Calculated properties

Q: What does SevenNet-l3i5 (machine-learned potential) give for In3NPAs (space group P3m1)?
A: The shear modulus (Hill average) is 26.53 GPa, the Young's modulus (Hill average) is 69.65 GPa, the elastic constant C11 is 93.01 GPa, the elastic constant C12 is 41.92 GPa, the elastic constant C13 is 42.82 GPa and the elastic constant C33 is 119.9 GPa.

Q: What does GGA-PBEsol give for Ag3Ga4 (space group Amm2)?
A: The volume is 17.2 Å³/atom.